First-principles data

DFT-r2SCAN predicts that Pb2TcO4 (lead technetium oxide) (P42/mbc, #135) has a B0 of 59 GPa.
r²SCAN+rVV10 gives Cs2TlGaO4 (cesium thallium gallium oxide) (I-4, #82) a B0 of 58 GPa.
r²SCAN+U gives cobalt metaborate (CoB2O4) (C2/c, #15) a B0 of 195 GPa.
DFT-r2SCAN gives InRuO4 (indium ruthenium oxide) (I41md, #109) a B0 of 198 GPa.